Computed values

At the DFT-HSE06 level, Co16Ge7VO32 [P-43m] shows a theoretical band gap of 2.45 eV.
According to DFT-HSE06, HgGd2S4 [Fd-3m] has a theoretical band gap of 1.17 eV.
At the HSE06 with spin-orbit coupling level, Sc4GeSe3 [Pm-3m] shows a theoretical band gap of 0.00 eV.
At the DFT (LDA) level, Ti4CN3 [Pm-3m] shows a theoretical band gap of 0.00 eV.